DFT results

L10 MnRh was studied in PBEsol, where its E_f equals -0.08 eV/atom.

Within PET-MAD-S 1.6 (machine-learned potential), NbMo2C [Cmcm] is found to have an E_f of -0.04 eV/atom.

Ag3Cu [Pmm2] was studied in HSE06, where its E_f equals 0.07 eV/atom.

Ta2V3Co [R-3m] was studied in LDA, where its E_f equals -0.19 eV/atom.

Within PET-OMat-S (machine-learned potential), HfRuRhGa [#216] is found to have an E_f of -0.80 eV/atom.

TiSiO4 [#82] was studied in LDA, where its E_f equals -3.18 eV/atom.

Hf2ZrTaN4 [P3m1] was studied in r2SCAN, where its E_f equals -1.70 eV/atom.

PtRh2Zn [#65] was studied in r2SCAN, where its E_f equals -0.22 eV/atom.

In2Al5Sb7 [#160] was studied in r2SCAN, where its E_f equals -0.25 eV/atom.

Within PET-OMat-S (machine-learned potential), Ti3Mo3Sb2 [#155] is found to have an E_f of -0.30 eV/atom.

Within PET-MAD-S 1.6 (machine-learned potential), Ga6AlAs7 [#160] is found to have an E_f of -0.47 eV/atom.

Mg4GeS5 [#79] was studied in HSE06, where its E_f equals -1.28 eV/atom.

Ca2Cl3F [#31] was studied in PBEsol, where its E_f equals -2.79 eV/atom.

ScZr3N [#221] was studied in r2SCAN, where its E_f equals -0.79 eV/atom.

Within PBEsol+D3(BJ), LiSr2O6I [#148] is found to have an E_f of -2.12 eV/atom.

Within r²SCAN+SOC, Ti4TaPd3 [#123] is found to have an E_f of -0.40 eV/atom.

Ag2ZnPbS4 [#82] was studied in PBEsol, where its E_f equals -0.28 eV/atom.

AgCuTl2Te4 [I-4] was studied in PBEsol, where its E_f equals -0.07 eV/atom.

Within r2SCAN, ScAg2Ga2 [#139] is found to have an E_f of -0.25 eV/atom.

LaAuGe [#187] was studied in r2SCAN, where its E_f equals -0.95 eV/atom.

Within r2SCAN, Ir2CdAl [#123] is found to have an E_f of -0.44 eV/atom.

MgTiO3 [C2/m] was studied in optB86b-vdW (remark: doubtful: it includes the strain energy of another functional's geometry), where its E_f equals -3.14 eV/atom. Experiment gives MgTiO3 (R-3) a formation enthalpy of -1573.6 kJ/mol.

Within r²SCAN+D3(BJ)-ATM, Ba2AgCuTe2F2 [#115] is found to have an E_f of -2.16 eV/atom.

AuGaSnS4 [I-4] was studied in r2SCAN, where its E_f equals -0.47 eV/atom.

In2GaBP4 [#25] was studied in r2SCAN, where its E_f equals -0.21 eV/atom.

Within r2SCAN, Ti3NbC2 [#166] is found to have an E_f of -0.72 eV/atom.

BaTiMnBi2O [#47] was studied in PBEsol (remark: doubtful: it relaxed to a cell whose proportions differ from the given one's by over 8%), where its E_f equals -0.99 eV/atom.

Ca2AgAuCu2Si4 [#21] was studied in r2SCAN, where its E_f equals -0.40 eV/atom.

RuPt5 [C2/m] was studied in RPA@r²SCAN, where its E_f equals 0.00 eV/atom.

Within r2SCAN, TiMo2NbC2 [#6] is found to have an E_f of -0.48 eV/atom.

SnPbMg2SeTe3 [#6] was studied in r2SCAN, where its E_f equals -0.73 eV/atom.

Pb3Se2Te [#15] was studied in PBEsol, where its E_f equals -0.47 eV/atom.